DFT results

| Crystal | Symmetry | Method | Result |
|---|---|---|---|
| monoclinic SrNb2Se6 | C2/m | r²SCAN | density ρ 4.665 g/cm^3; average nearest-neighbor distance 2.514 Å; length of lattice vector a 12.53 Å; b 4.890 Å; lattice parameter c 9.507 Å; conventional unit-cell parameter β 114.0 ° |
| tetragonal AuPd | I4_1/amd | r²SCAN | density ρ 15.56 g/cm^3; average nearest-neighbor distance 2.831 Å; length of lattice vector a 4.003 Å; lattice parameter c 8.079 Å; average nearest-neighbor distance at the 12-coordinate Pd site 2.839 Å |
| rhombohedral Ta2Ti3Ir | R-3m | r²SCAN | density ρ 11.61 g/cm^3; average nearest-neighbor distance 2.711 Å; length of lattice vector a 5.292 Å; lattice parameter c 12.34 Å; average nearest-neighbor distance at the 16-coordinate Ta site 3.088 Å |
| rhombohedral Cs2MgC2O6 | R-3m | HSE | density ρ 3.671 g/cm^3; average nearest-neighbor distance 1.665 Å; length of lattice vector a 5.226 Å; lattice parameter c 23.53 Å; average nearest-neighbor distance at the 16-coordinate Cs site 3.448 Å |
| hexagonal AlRh6Si4 | P-6m2 | r²SCAN | density ρ 8.244 g/cm^3; average nearest-neighbor distance 2.416 Å; length of lattice vector a 7.074 Å; lattice parameter c 3.517 Å; average nearest-neighbor distance at the 12-coordinate Al site 2.926 Å |
| Zr3InN | Pm-3m | r²SCAN | density ρ 7.291 g/cm^3; average nearest-neighbor distance 2.441 Å; length of lattice vector a 4.509 Å; average nearest-neighbor distance at the 2-coordinate Zr site 2.254 Å |
| Cu2MnZrO4 | Amm2 | GGA-PBEsol | density ρ 5.601 g/cm^3; average nearest-neighbor distance 2.005 Å; length of lattice vector a 6.825 Å; b 6.819 Å; lattice parameter c 8.594 Å; average nearest-neighbor distance at the 4-coordinate O site 2.016 Å |
| Sc5InGaN7 | R3m | r²SCAN | density ρ 5.341 g/cm^3; average nearest-neighbor distance 2.230 Å; length of lattice vector a 3.184 Å; lattice parameter c 53.88 Å; average nearest-neighbor distance at the 6-coordinate Ga site 2.182 Å |
| MgZnCd2STe3 | Pm | HSE | density ρ 4.956 g/cm^3; average nearest-neighbor distance 2.609 Å; length of lattice vector a 7.611 Å; b 4.431 Å; lattice parameter c 7.680 Å; conventional unit-cell parameter β 109.3 ° |
| orthorhombic WRuPtPd | Pmmm | r²SCAN | density ρ 16.58 g/cm^3; average nearest-neighbor distance 2.700 Å; length of lattice vector a 3.789 Å; b 3.847 Å; lattice parameter c 4.030 Å; average nearest-neighbor distance at the 12-coordinate W site 2.750 Å |
| orthorhombic Zn3Cd2In2S8 | F222 | r²SCAN | density ρ 4.335 g/cm^3; average nearest-neighbor distance 2.366 Å; length of lattice vector a 10.98 Å; b 11.16 Å; lattice parameter c 11.34 Å; average nearest-neighbor distance around Zn (CN = 4) 2.365 Å |
| In3Ge2Bi2 | C2/m | GGA-PBEsol | density ρ 7.967 g/cm^3; average nearest-neighbor distance 2.771 Å; length of lattice vector a 18.08 Å; b 4.225 Å; lattice parameter c 4.963 Å; conventional unit-cell parameter β 93.67 ° |
| monoclinic GaAlSb2 | P2/m | r²SCAN | density ρ 4.766 g/cm^3; average nearest-neighbor distance 2.602 Å; length of lattice vector a 7.557 Å; b 4.371 Å; lattice parameter c 7.604 Å; conventional unit-cell parameter β 109.3 ° |
| Na4Cu2PSb | Amm2 | r²SCAN | density ρ 3.522 g/cm^3; average nearest-neighbor distance 2.650 Å; length of lattice vector a 5.317 Å; b 8.991 Å; lattice parameter c 7.333 Å; average nearest-neighbor distance at the 4-coordinate Cu site 2.509 Å |
| trigonal SrBi2Se6 | P-31m | r²SCAN | density ρ 5.692 g/cm^3; average nearest-neighbor distance 2.735 Å; length of lattice vector a 7.484 Å; lattice parameter c 5.890 Å; average nearest-neighbor distance at the 2-coordinate Se site 2.768 Å |
| hexagonal La2CSe | P6_3/mmc | r²SCAN | density ρ 6.106 g/cm^3; average nearest-neighbor distance 2.844 Å; length of lattice vector a 4.031 Å; lattice parameter c 14.26 Å; average nearest-neighbor distance at the 3-coordinate La site 2.747 Å |